Simulation summary

Calculations on Ag replacing Zn in MgZnO₂ [R3̄m, No. 166] (1 of 7 replaced) with DFT-LDA yield a net spin moment of the cell of 0.999 μB and a largest spin moment on one atom of 0.407 μB. With BLYP, we obtain for a neutral In vacancy in LiInTi2O6 [R3] (40-atom cell) a net spin moment of the cell of 3 μB and a largest spin moment on one atom of 0.404 μB. Calculations on a neutral Ba vacancy (site 2 of 2) in Ba₃ZrSn₂O₉ [P3̄m1, No. 164] (45-atom supercell) with r2SCAN meta-GGA (remark: doubtful) yield a net spin moment of the cell of 1.996 μB. Calculations on Cl replacing S (next to 3 Sn) in TiSnS₂Se₂ [P3m1, No. 156] (1 of 8 replaced) with rev-vdW-DF2 (remark: doubtful) yield a net spin moment of the cell of 0.328 μB and a largest spin moment on one atom of 0.074 μB. Calculations on a neutral F vacancy in Cs2HfF6 [P-3] (27-atom cell) with DFT (PBE) yield a net spin moment of the cell of 1 μB and a largest spin moment on one atom of 0.892 μB. With DFT (PBE), we obtain for a neutral O vacancy (next to 6 Sr) in BaSr₂O₃ [P3̄m1, No. 164] (24-atom supercell) (remark: doubtful: the moment doesn't fit the electron count, so bands are partly filled on this k-mesh) a net spin moment of the cell of 0.571 μB and a largest spin moment on one atom of 0.016 μB. Calculations on Ti replacing Ta in TaNbCo₄ [F4̄3m, No. 216] (1 of 4 replaced) with DFT (PBEsol) (remark: doubtful) yield a net spin moment of the cell of 3.537 μB and a largest spin moment on one atom of 0.236 μB. Calculations on a neutral interstitial H atom in CdZnSSe [P3m1, No. 156] (36-atom supercell) with DFT-LDA (remark: doubtful) yield a net spin moment of the cell of 0.289 μB and a largest spin moment on one atom of 0.090 μB. With DFT-LDA, we obtain for a neutral H interstitial in marcasite FeS2 [Pnnm] (24-atom cell) (remark: doubtful: the moment doesn't fit the electron count, so bands are partly filled on this k-mesh) a net spin moment of the cell of 0.875 μB and a largest spin moment on one atom of 0.361 μB. Calculations on a neutral interstitial Li atom in rutile-type manganese(II) fluoride (24-atom supercell) with B3LYP (remark: doubtful) yield a net spin moment of the cell of 0.000 μB and a largest spin moment on one atom of 4.547 μB. Calculations on a neutral Sc vacancy (site 2 of 2) in YSc2In2N5 [Cm] (30-atom cell) with DFT (PBE) (remark: doubtful: the moment doesn't fit the electron count, so bands are partly filled on this k-mesh) yield a net spin moment of the cell of 1.652 μB and a largest spin moment on one atom of 0.109 μB. With DFT (PBEsol), we obtain for Sb replacing Ti in KLaTi₂O₆ [P4/mmm, No. 123] (doped with 12.5% antimony) (remark: doubtful) a net spin moment of the cell of 0.450 μB and a largest spin moment on one atom of 0.091 μB. Calculations on As substituting for S (4-fold site) in CuCrS2 [R3m] (1 in 14) with DFT (PBEsol) (remark: doubtful: the moment doesn't fit the electron count, so bands are partly filled on this k-mesh) yield a net spin moment of the cell of 20.14 μB and a largest spin moment on one atom of 2.796 μB. Calculations on a neutral As vacancy (next to 2 Ga and 2 In) in In3GaAs4 [Amm2] (32-atom cell) with DFT (PBEsol) (remark: doubtful) yield a net spin moment of the cell of 0.444 μB and a largest spin moment on one atom of 0.045 μB. Calculations on Cl replacing O (next to 4 Be) in Be₃CuO₄ [Amm2, No. 38] (1 of 16 replaced) with PBE+D4 yield a net spin moment of the cell of 2.943 μB and a largest spin moment on one atom of 0.487 μB. Calculations on a neutral Hf vacancy in HfZr2Se6 [P-3m1] (36-atom cell) with PBE+D3(BJ) (remark: doubtful: the moment doesn't fit the electron count, so bands are partly filled on this k-mesh) yield a net spin moment of the cell of 1.748 μB and a largest spin moment on one atom of 0.180 μB. With r2SCAN meta-GGA, we obtain for N substituting for O (next to 3 Ca and 3 Sr) in Sr2CaO3 [P-3m1] (under -2.4% of biaxial strain in the (0001) plane ({111} on the underlying cubic axes), 1 in 12) (remark: doubtful) a net spin moment of the cell of 1 μB. Calculations on N substituting for O (site 3 of 5) in In2PO5 [P-1] (1 in 20) with DFT (PBE) yield a net spin moment of the cell of 1 μB and a largest spin moment on one atom of 0.067 μB. With DFT (PBE), we obtain for Mg substituting for Ga (site 1 of 3) in Ga3AlP3Sb [P3m1] (1 in 12) (remark: doubtful: a missing or small moment may come from starting with too little spin, or none) a net spin moment of the cell of 0.000 μB and a largest spin moment on one atom of 0.000 μB. Calculations on a neutral Mg vacancy (site 1 of 6) in Mg₆SbAs₃ [Cm, No. 8] (30-atom supercell) with r2SCAN meta-GGA (remark: doubtful) yield a net spin moment of the cell of 0.331 μB and a largest spin moment on one atom of 0.028 μB. With DFT (PBEsol), we obtain for a neutral K vacancy (site 1 of 3) in K3TaNb2O9 [P4mm] (30-atom cell) (remark: doubtful) a net spin moment of the cell of 0.387 μB and a largest spin moment on one atom of 0.025 μB. Calculations on Pb replacing Sb (3-fold site) in antimony trisulfide (Sb₂S₃) [C2/m, No. 12] (1 of 12 replaced) with rev-vdW-DF2 (remark: doubtful) yield a net spin moment of the cell of 0.188 μB and a largest spin moment on one atom of 0.015 μB. With WC, we obtain for a neutral Bi vacancy (site 2 of 2) in PbBi2ZrO6 [R3] (30-atom cell) (remark: doubtful) a net spin moment of the cell of 0.001 μB and a largest spin moment on one atom of 0.000 μB. Calculations on a neutral Ge vacancy (site 1 of 2) in Si₃Ge₂Sn [P3m1, No. 156] (24-atom supercell) with DFT (PBEsol) (remark: doubtful) yield a net spin moment of the cell of 0.445 μB and a largest spin moment on one atom of 0.073 μB. Calculations on a neutral Cd vacancy in spinel CdGa2O4 [Fd-3m] (28-atom cell) with DFT-LDA yield a net spin moment of the cell of 2 μB and a largest spin moment on one atom of 0.427 μB. With WC, we obtain for a neutral Li vacancy (site 3 of 8) in Li₁₆TaNbP₈O [R3, No. 146] (27-atom supercell) (remark: doubtful) a net spin moment of the cell of 0.341 μB and a largest spin moment on one atom of 0.023 μB. Calculations on a neutral Se-on-Mo antisite (next to 6 S) in MoWS3Se [P3m1] (36-atom cell) with PBE+D3(BJ) yield a net spin moment of the cell of 0.080 μB and a largest spin moment on one atom of 0.028 μB. With r²SCAN+D3(BJ)-ATM, we obtain for Br substituting for Te (site 2 of 2) in Mg4S3Te [Pm] (1 in 4) a net spin moment of the cell of 1 μB and a largest spin moment on one atom of 0.065 μB. Calculations on a neutral Ge vacancy in GeSiO₄ [Cmmm, No. 65] (+2% biaxial strain in the (001) plane ({001} in the parent tetragonal cell), 24-atom supercell) with DFT (PBEsol) (remark: doubtful: the moment doesn't fit the electron count, so bands are partly filled on this k-mesh) yield a net spin moment of the cell of 3.097 μB and a largest spin moment on one atom of 0.476 μB. With DFT (PBE), we obtain for S replacing N (site 2 of 4) in alpha-silicon nitride (1 of 16 replaced) a net spin moment of the cell of 0.968 μB and a largest spin moment on one atom of 0.042 μB. With r2SCAN meta-GGA, we obtain for Nb replacing Hf in hafnium titanate (HfTiO₄) [Pmc2₁, No. 26] (1 of 4 replaced) (remark: doubtful: the moment doesn't fit the electron count, so bands are partly filled on this k-mesh) a net spin moment of the cell of 0.783 μB and a largest spin moment on one atom of 0.160 μB. With DFT (PBEsol), we obtain for a neutral Cd vacancy in spinel cadmium indate (28-atom supercell) a net spin moment of the cell of 1.999 μB and a largest spin moment on one atom of 0.376 μB.